ScIn2GaN4 (space group Cm) (at 2.5 GPa) was studied in revTPSS (remark: doubtful), where its hole mass (harmonic mean over directions) equals 1.225 m_e.

HfSiO4 (space group I-4m2) was studied in GGA-PBE, where its hole mass (harmonic mean over directions) equals 4.885 m_e.

Within GGA-PBEsol, SnCs<sub>2</sub>Cl<sub>3</sub>I<sub>3</sub> (space group R3m) is found to have a hole mass (harmonic mean over directions) of 0.583 m_e.

Within mBJ, AlScYN<sub>3</sub> (space group Imm2) (+3.6% (001) biaxial strain, out-of-plane dimension fixed) is found to have a hole mass (harmonic mean over directions) of 0.491 m_e.

ordered AlP<sub>0.25</sub>As<sub>0.75</sub> (space group Cm) (ε<sub>biax</sub> = -2.25% in the (001) plane) was studied in GGA-PBEsol, where its hole mass (harmonic mean over directions) equals 0.344 m_e, its energy relative to the unstrained cell equals 9.793 meV/atom and its mean in-plane stress, positive in tension equals -3.161 GPa.

Within GGA-PBEsol, tetragonal PbTiO3 (space group P4mm) is found to have a hole mass (harmonic mean over directions) of 0.582 m_e.

Zr<sub>6</sub>Ba<sub>2</sub>BCl<sub>17</sub> (space group I4/m) (+2.4% (110) biaxial strain, out-of-plane dimension fixed) was studied in GGA-PBEsol (remark: doubtful), where its hole mass (harmonic mean over directions) equals 2.395 m_e.

ScAlO<sub>3</sub> (scandium aluminate) (space group R-3c) was studied in GGA-PBEsol, where its hole mass (harmonic mean over directions) equals 0.920 m_e.